We ran HISS on CoTeO3(001) surface [Pnma, no. 62] (5.3 Å film) (remark: not the ground state) and found that its calculated VBM–CBM gap is 4.38 eV.
We ran DFT (r2SCAN) on S substituting for B (site 4 of 4) in TiNb3B4 [Pmm2] (1 in 16) and found that its unit cell dimension a is 3.164 angstrom, its cell length b is 3.292 angstrom, its c lattice constant is 8.712 angstrom, its average distance from the dopant site to its 2 nearest neighbors is 2.117 angstrom and its relative change in volume per atom is 1.268 %.
We ran hybrid DFT (HSE06) on TiV3(100) surface [P4/nmm, no. 129] (7.5 Å film) and found that its calculated VBM–CBM gap is 0.00 eV.
We ran DFT-PBEsol on MgZr2(10-11) surface [C2/m, no. 12] (8.2 Å film) and found that its N(E) within ~0.2 eV of EF is 1.231 states/eV per atom.
When Co2BiO6 [P-31m, no. 162] is calculated with DFT (r2SCAN), the calculated VBM–CBM gap is 0.00 eV.
When SnWSe4 [P2/m, no. 10] is calculated with hybrid DFT (HSE06), the calculated VBM–CBM gap is 0.00 eV.
When the neutral Sn self-interstitial in K2CdSn [Cmcm, no. 63] (32-atom cell) is calculated with HSE12s, the total magnetization of the cell is 0.000 μ_B and the largest atomic spin magnetic moment is 0.000 μ_B.
When the (100) surface of CoPt4Cu5 [P-1] (8.5 Å film) is calculated with PBEsol+DMFT, the maximum dynamically screened moment of a d shell in the paramagnetic state is 1.727 μ_B and the maximum instantaneous local moment of a d shell is 1.933 μ_B.
When the (100) surface of LaZnNiGe2 [I-4m2] (8.3 Å film) is calculated with PET-OMat-S (machine-learned potential), the specific surface energy is 1.07 J/m^2.
When Nb6Mo5Pt [Immm, no. 71] is calculated with hybrid DFT (HSE06), the calculated VBM–CBM gap is 0.00 eV.
When Cu2GaFeS4 [C2] is calculated with PBEsol+DMFT, the maximum dynamically screened moment of a d shell in the paramagnetic state is 3.227 μ_B and the maximum instantaneous local moment of a d shell is 3.328 μ_B.
When a neutral C interstitial in Cu7BiO12 [Im-3] (40-atom cell) is calculated with DFT (r2SCAN), the maximum host-atom displacement is 1.097 angstrom.
When Al2PN [P4/mmm, no. 123] is calculated with vdW-DF3-opt2, the N(E) within ~0.4 eV of EF is 0.197 states/eV per atom and the ΔH_mix relative to AlN (Fm-3m) and AlP (Fm-3m) is 600.5 meV per atom.
We ran hybrid DFT (HSE06) on Si-site Bi (site 1 of 2) in Ge3Si2 [I-4m2, no. 119] (1 in 20) (remark: doubtful: it includes the strain energy of another functional's geometry) and found that its substitutional energy is 1.68 eV.
When Nb-site Cr in HfNb2AlC2 [P6_3/mmc, no. 194] (8.33% Cr) is calculated with hybrid DFT (HSE06), the N(E) within ~0.4 eV of EF is 0.236 states/eV per atom, the spin polarisation near the Fermi level is -6.15 %, the total magnetization of the cell is 3.069 μ_B and the largest atomic spin magnetic moment is 2.767 μ_B.
We ran hybrid DFT (HSE06) on Rb-site K in Rb2MnSe2 [Ibam, no. 72] (1 in 12) (remark: not the ground state) and found that its unit cell dimension a is 7.354 angstrom, its cell length b is 13.76 angstrom, its c lattice constant is 6.693 angstrom, its average distance from the dopant site to its 10 nearest neighbors is 3.672 angstrom and its relative change in volume per atom is -0.679 %.
When Ga-site Ge in GaVO4 [Cmcm, no. 63] (1 in 6) is calculated with BEEF-vdW (remark: doubtful: it includes the strain energy of another functional's geometry), the substitutional energy is 1.89 eV.
We ran BEEF-vdW on Au-site Nb in A15 Ta3Au (1 in 8) and found that its substitutional energy is -0.81 eV.
When La5Cu4Zn [P4/mmm, no. 123] is calculated with DFT (r2SCAN), the volume per atom is 24.7 Å^3/atom.
We ran DFT (LDA) on MnCo3Ru2 [Amm2, no. 38] and found that its N(E) within ~0.4 eV of EF is 1.266 states/eV per atom.
When Ga4AlP4Sb(010) surface [Cm, no. 8] (5.9 Å film) is calculated with SevenNet-l3i5 (machine-learned potential), the specific surface energy is 0.68 J/m^2.
We ran PBEsol+DMFT on Sr-site Gd in tetragonal SrCuO2 (1 in 8) and found that its maximum dynamically screened moment of a d shell in the paramagnetic state is 0.101 μ_B and its maximum instantaneous local moment of a d shell is 0.693 μ_B.
When Zr2Pt3S5Se5 [P3m1, no. 156] is calculated with HSE06+D3(BJ), the calculated largest spacing between adjacent energy levels near the Fermi level is 0.589 eV and the calculated HOMO-LUMO gap is 0.589 eV.
When VFeGa(110) surface [I4mm, no. 107] (14.1 Å film) is calculated with DFT-PBEsol, the N(E) within ~0.2 eV of EF is 0.829 states/eV per atom.